Calculated properties

Q: What does rev-vdW-DF2 give for EtCp adsorbed on Ni/Si-terminated NiSi(010) (axes b < a < c)?
A: The shortest C–Si bond length between adsorbate and surface is 1.91 Å, the shortest C–Ni bond length between adsorbate and surface is 2.12 Å and the maximum C–C bond distance in the adsorbate is 1.57 Å.

Task: estimate the transition-state theory on optB88-vdW//r2SCAN+rVV10 result for the reaction O-H* + MoO2Cl2 → O-MoO2Cl* + HCl at a full inhibitor layer of acetic acid (bound by AcOH + OH* → C2H3O2* + H2O; 3.4 per nm²), less one molecule per cell, on a-SiO<sub>2</sub> (4.1 OH/nm²) (at a gas pressure of 10 Pa, in a 1.45 nm² simulation cell) (remark: not checked against measurements; an unconfirmed saddle; one patch of a glass that a learned potential made; the separated products may be too high; the slab has a lower form; with estimated vibrations).
Answer: log10 of the net rate per site in s⁻¹ at 250 °C, for this reaction in the absence of competing ones 0.5, log10 of the net rate per site in s⁻¹ at 400 °C, for this reaction in the absence of competing ones 0.3 and log10 of the net rate per site in s⁻¹ at 550 °C, for this reaction in the absence of competing ones 0.2

Task: estimate the r2SCAN+rVV10 result for the reaction MoO2Cl2 → MoO2Cl* + Cl* at a full inhibitor layer of aniline (bound by aniline → C6H6N* + ½ H2; 2.0 per nm²), less one molecule per cell, on clean Co(0001) (surface cell area 1.47 nm²) (remark: not checked against measurements).
Answer: reaction energy from the separated reactants to the adsorbed products -3.11 eV

Q: What does r2SCAN+rVV10 give for an inhibitor layer of 1-octanethiol (bound by OctSH → C8H17S* + ½ H2) on clean (100) surface of TiN (grafting density 0.6 molecules/nm², 1.78 nm² simulation cell)?
A: The fraction of surface area covered by the molecules' vdW spheres is 0.31, the largest gap diameter is 8.6 Å and the average adsorbate height above the surface (to the top atom of each molecule) is 4.4 Å.

Q: What does GGA-PBEsol give for the band of the C-H stretch of CH2 bonded to C and N (the lower in wavenumber of 2 such; one mode per cell) at the reacting site after the step Si-H* + Hf(NEtMe)4 → Si-NEtMe* + HfH(NEtMe)3 on Si(100)-(2×1) with the dangling bond of each dimer atom saturated by H (1.2 nm² surface cell) (remark: not checked against measurements; the product may have lower forms)?
A: The absolute IR intensity A per cell (E-field perpendicular to the surface) is 0.0 km/mol.

Q: What does r²SCAN give for an O atom (bonded to 3 In and 1 Zn; 3.80 Å from the defect) at interstitial H (charge +1; as a hydroxyl; nearest metals Zn at 2.4 Å, Zn at 2.5 Å, Zn at 2.6 Å, Zn at 2.6 Å and Zn at 2.7 Å) in non-crystalline In-Zn oxide of metal composition In:Zn = 1:5 (remark: not checked against measurements; a learned potential made the glass; includes a lasting rearrangement of the glass; without the cell's charged background, about 0.2 eV higher per unit of positive charge; with the core hole its sign may differ)?
A: The initial-state O 1s core-level binding energy shift relative to the O average in the defect-free film is 0.33 eV and the initial-state chemical shift of the O 1s XPS binding energy from the same atom's defect-free value is -0.14 eV.

Task: estimate the r2SCAN+rVV10 result for wurtzite GaN with Y on 16.7% of the cation sites ((0001) film at +2% biaxial strain, one quasi-random Ga40Y8N48 cell, single domain) (remark: not checked against measurements).
Answer: elastic modulus C11 266 GPa, elastic modulus C12 114 GPa, elastic modulus C13 104 GPa, elastic modulus C33 257 GPa and elastic modulus C44 83 GPa

Q: What does r2SCAN+rVV10 give for a single Mo adatom on W(110) with Pt in a quarter of its top layer (remark: the added element's arrangement is assumed)?
A: The minimum adatom–W distance in the ground-state adsorption geometry is 2.43 Å, the adatom height at the lowest-energy site, relative to the outermost atom of the clean surface is 1.66 Å, the atoms-in-molecules (AIM) charge at the lowest-energy site is 0.12 e and the unsigned Hirshfeld spin moment of the adatom in its ground-state adsorption site is 0.00 μ_B.

Task: estimate the ωB97M-V//ωB97X-D3(BJ) result for the gas-phase dissociation NiF(dmamp) → Ni(dmamp) + F (dmamp: 1-dimethylamino-2-methyl-2-propoxo) (remark: not checked against measurements).
Answer: D_0 5.29 eV

Q: What does LAK on r2SCAN geometries give for a Ga atom (bonded to 5 O; to 4 O without the defect; 3.33 Å from the defect) at interstitial H (charge -1; as a hydroxyl; nearest metals Zn at 2.5 Å, In at 2.9 Å, Ga at 3.3 Å, Ga at 3.4 Å and Zn at 3.6 Å) in amorphous InGaZnO4 of low density (4.75 g/cm³) (remark: such values missed their lab check; a learned potential made the glass; it may ionize in a larger cell; metals trap two of the electrons, and in HSE06 such forms are almost never as stable as charge +1)?
A: The ⁷¹Ga quadrupolar coupling constant C_Q is -17.0 MHz.

Q: What does optB88-vdW//rev-vdW-DF2 give for atomic H adsorbed on Ru(0001) precovered with 1.3 cymene per nm² (1.59 nm² cell, cymene: p-cymene) (remark: the same calculation in rev-vdW-DF2 missed its lab check on clean surfaces; the clean surface's cell may differ in width)?
A: The change in adsorbate binding energy from the clean surface (positive = weakened, negative = strengthened) is -0.01 eV.

Q: What does PBEsol ΔSCF on r2SCAN+rVV10 geometries give for a surface Al atom (bonded to 3 N, and to Cl of the adsorbate; level with the adsorbate-free surface's top heavy atom; Al-N 1.84 to 1.91 Å, Al-adsorbate Cl 2.29 Å; one of 2 alike) beside intact adsorbed HfCl4 on bare AlN (10-10) substrate (at a coverage of 1.08/nm²) (remark: its lab check passed, but had no case like this)?
A: The Al 2p3/2 CLS relative to the substrate component is 1.16 eV.

Q: What does HSE give for Hf on C's site in 4H-SiC (P63mc) (4H polytype, hexagonal (h) C site, neutral, Hf relaxed off the site, like an interstitial beside a vacancy) (remark: from a small supercell, whose images affect the defect strongly)?
A: The on-site force constant of Hf along the softest direction is 15.5 eV/Å², the middle eigenvalue of the on-site force-constant matrix of Hf is 38.7 eV/Å² and the maximum principal value of the onsite force-constant tensor Φ<sub>ii</sub> of the hafnium atom is 38.7 eV/Å².

Task: estimate the DD-PBE0 on HSE06 geometries result for N<sub>O</sub> in rutile GeO<sub>2</sub> (charge 0, spin 1/2, about C2v symmetry, nucleus: O with 3 Ge at 1.88 to 1.90 Å, 2.47 Å from the atom with the most spin).
Answer: ¹⁷O A<sub>iso</sub> 5.47 MHz, anisotropic ¹⁷O hyperfine coupling constant b (A∥ = a + 2b) -1.23 MHz, ¹⁷O quadrupolar coupling constant C<sub>Q</sub> 7.62 MHz and N↑ − N↓ in the atom's Voronoi cell 0.001 electrons

Task: estimate the scalar-relativistic r2SCAN result for a single gas-phase pair of neutral Be and Te atoms (unrestricted formalism, lowest electronic state obtained).
Answer: N<sub>α</sub> − N<sub>β</sub> at R = 1.5 Å 0.00, N<sub>α</sub> − N<sub>β</sub> at R = 1.6 Å 0.00, N<sub>α</sub> − N<sub>β</sub> at R = 1.8 Å 0.00 and N<sub>α</sub> − N<sub>β</sub> at R = 2 Å 0.00

Q: What does r2SCAN on r2SCAN+rVV10 geometries give for an F atom (in C4F6; bonded to C, and to Ta of the surface; one of 2 alike) of reacted octafluorocyclobutane (split into C4F6 (on Ta) and 2 × F (on Ta)) on bare cubic TaN(100), distorted (coverage 0.65 per nm²) (remark: the thin slab distorts; the surface is metastable, as it has a lower form; other products may be lower)?
A: The Bader charge on F in the ground state is -0.69 e, the QTAIM charge of F in the presence of the core hole, including the hole's charge is -0.02 e and the screening electrons gained by the adsorbate with the core hole (Bader count, which overstates charge transfer) is 0.67.

Q: What does rev-vdW-DF2 give for the reaction cyclo[CH2CHCHCHCHCH]* → C6H6* + H* on Si-terminated Mo5Si3(110) (remark: not checked against measurements)?
A: The reaction energy relative to isolated adsorbed species, without coadsorbate interactions is -0.10 eV.

Task: estimate the r2SCAN+rVV10//rev-vdW-DF2 result for an adlayer of MoCp on Mo(111) (supercell area of 1.55 nm²) (remark: not checked against measurements; at best metastable in rev-vdW-DF2; a forced packing, past saturation).
Answer: average formation energy per adsorbate with respect to solid Mo, CH<sub>4</sub> gas and H<sub>2</sub> gas, 5.8 adsorbates/nm² 6.32 eV

Q: What does r2SCAN ΔSCF on HSE06 geometries give for an In atom (bonded to 6 O at 2.16 to 2.36 Å; 7.0 Å into the amorphous In2O3 from the interface) in a stack of all-amorphous HfO<sub>2</sub>-on-In<sub>2</sub>O<sub>3</sub> stack (remark: atoms' shifts narrowly missed their lab check; one small model of the interface)?
A: The E<sub>B</sub> − ⟨E<sub>B</sub>⟩ for In 3d (average taken inside the amorphous In<sub>2</sub>O<sub>3</sub>) is 0.21 eV.

Task: estimate the HSE06 on r2SCAN+rVV10 geometries result for a free-standing (001) film of 6 cation layers cut from polar orthorhombic (Pca21) HfO2 (polar axis c, with 4 H2O taken up on each face per 26 Å² cell, faces named by its polarization as cut) (remark: not checked against measurements; the film left that phase as it relaxed, and what it became depends on the search; some molecules are loosely bound and turn easily; sensitive to the arrangement of H).
Answer: vacuum level on the side the polarization points toward minus that on the opposite side -0.63 eV

Q: What does r2SCAN+rVV10 give for In adatom on pristine freestanding monolayer h-BN (adsorption geometry, 72-atom sheet under periodic boundary conditions)?
A: The HOMO energy relative to the vacuum level on the atom's side is -2.97 eV and the energy of the lowest unoccupied state referenced to the atom-side vacuum level is -2.40 eV.

Q: What does r²SCAN give for a Zn atom (bonded to 4 O; 2.64 Å from the defect) at interstitial H (charge -1; as H on metal; nearest metals Zn at 1.6 Å, Zn at 1.7 Å, Zn at 2.6 Å, Zn at 2.6 Å and Zn at 2.8 Å) in non-crystalline In-Zn oxide of metal composition In:Zn = 1:3 (remark: such values missed their lab check; a learned potential made the glass; usually not the lowest form at this charge; includes a lasting rearrangement of the glass)?
A: The nuclear quadrupole coupling constant C_Q of ⁶⁷Zn is 16.1 MHz and the quadrupolar asymmetry parameter η<sub>Q</sub> is 0.75.

Task: estimate the LAK on r2SCAN geometries result for an In atom (bonded to 6 O; to 5 O without the defect; 3.91 Å from the defect) at interstitial H (charge -1; as H on metal; nearest metals In at 1.8 Å, In at 2.0 Å, In at 2.4 Å, In at 3.2 Å and In at 3.6 Å) in In-Ga-Zn oxide (amorphous, 4:1:1 metal atomic ratio) (remark: such values missed their lab check, which had only other elements; a learned potential made the glass; the structure isn't a minimum in HSE06; usually not the lowest form at this charge; includes a lasting rearrangement of the glass).
Answer: indium-115 quadrupolar coupling C_Q -205 MHz

Q: What does HSE06 on r2SCAN geometries give for an In atom (bonded to 5 O at 2.04 to 2.22 Å) in amorphous In<sub>2</sub>O<sub>3</sub> (a-In<sub>2</sub>O<sub>3</sub>) (quenched sample no. 2, free of defects) (remark: such values missed their lab check, which had only other elements; a learned potential made the glass)?
A: The indium-115 quadrupolar coupling C_Q is -198 MHz.

Task: estimate the LAK + Landauer transport result for the asymmetric 43.2° grain boundary (5 -8 4)/(-10 -2 1) (Σ35) in fcc Ir (remark: the same calculation in r2SCAN missed its lab check; a form of nearly equal energy has another resistance).
Answer: resistance–area product (RA) 0.671 fΩ m², mean probability of electron backscattering into the (5 -8 4) grain for incidence from that grain 56.4 %, mean probability of electron backscattering into the (-10 -2 1) grain for incidence from that grain 57.7 % and areal Landauer conductance 0.8495 ×10¹⁵ S/m²

Q: What does harmonic transition-state theory on r2SCAN+rVV10//rev-vdW-DF2 give for I* + Si<sub>2</sub>H<sub>6</sub>* → HI* + SiH<sub>3</sub>SiH<sub>2</sub>* on Si-terminated TaSi<sub>2</sub>(10-12) (remark: the same calculation in rev-vdW-DF2 missed its lab check on barriers; an adsorbate has partly split; the surface itself rearranges)?
A: The log₁₀(k<sub>1</sub>/s⁻¹), forward step, per site with θ = 1 for each adsorbed reactant, T = 200 °C is -1.7, the log₁₀(k<sub>1</sub>/s⁻¹), forward step, per site with θ = 1 for each adsorbed reactant, T = 300 °C is 1.0 and the log₁₀(k<sub>1</sub>/s⁻¹), forward step, per site with θ = 1 for each adsorbed reactant, T = 400 °C is 2.9.

Task: estimate the LAK on r2SCAN geometries result for an O atom (neighbours Zn at 2.00 Å (which has 4 O), Zn at 2.06 Å (5 O), In at 2.13 Å (5 O), In at 2.19 Å (6 O); H at 2.25 Å; 2.24 Å from the defect) at interstitial H (charge 0; as H on metal; nearest metals Zn at 1.8 Å, Zn at 1.8 Å, Zn at 1.9 Å, Zn at 2.8 Å and In at 3.2 Å) in non-crystalline In-Zn oxide of metal composition In:Zn = 1:2 (remark: a learned potential made the glass; this form is never the stable one in HSE06).
Answer: isotropic component of the ¹⁷O hyperfine tensor -41.9 MHz, ¹⁷O hyperfine tensor eigenvalue closest to zero -24.7 MHz, ¹⁷O hyperfine coupling A<sub>yy</sub> (intermediate-magnitude principal value) -25.2 MHz and largest-magnitude ¹⁷O A-tensor principal component -75.7 MHz

Task: estimate the PBEsol on r2SCAN+rVV10 geometries result for substitutional Hf on the Al site at the 180° domain wall lying in the (10-10) plane of wurtzite AlN (zigzag IDB*, +4% biaxial strain perpendicular to c, q = +1, 94 Å² of wall per defect) (remark: not checked against measurements; uncorrected for its images' field, which can attract the wall).
Answer: domain-wall binding energy of the defect (positive = bound) 0.116 eV and magnitude of ΔE between the domains on either side of the wall 0.000 eV

Q: What does optB88-vdW//rev-vdW-DF2 give for dissociation of adsorbed AlClF into adsorbed AlCl and an adsorbed F atom on Al-terminated γ-TiAl(110) (remark: this method puts whole depositions too far uphill)?
A: The reaction energy relative to isolated adsorbed species, without coadsorbate interactions is 0.38 eV.

Q: What does r2SCAN+rVV10 give for HfO<sub>2</sub> (polar orthorhombic Pca2₁) doped with Y on 6.25% of the cation sublattice and charge-balanced by vacancies on 1.56% of O sites (stress-free cell, one SQS of composition Hf<sub>30</sub>Y<sub>2</sub>O<sub>63</sub>, uniform +P to -P reversal, polar ↔ spacer layers) (remark: another path to the same state is lower)?
A: The transition-state volume per cation is 35.56 Å3 and the calculated energy gap (at the transition state) is 4.00 eV.

Task: estimate the DD-PBE0 result for a single H trapped at an O vacancy in amorphous In–Ga–O with an In:Ga cation ratio of 2:1 (avg. over sites) (remark: a learned potential made the glass; not checked against measurements; leaves out sites that trap nothing, so probably too deep for the whole film; some of its traps are shallow in r2SCAN, and may ionise in a larger cell).
Answer: (-/+) level's depth below the conduction band minimum -0.73 eV and (+1/-1) charge transition level below the conduction band minimum, after any downhill hop in each charge state -0.84 eV

Task: estimate the HSE result for a Ge dangling bond (backed by two Ge and one O) with P in place of the Ge near the interface of Al2O3 on Ge(001) (0.8 Å into the Ge from interface 1, the upper (001) face of Ge against Al2O3) (remark: one site in one model; a metastable level; this method missed its lab check).
Answer: (-1/-2) charge transition level above the Ge VBM 0.40 eV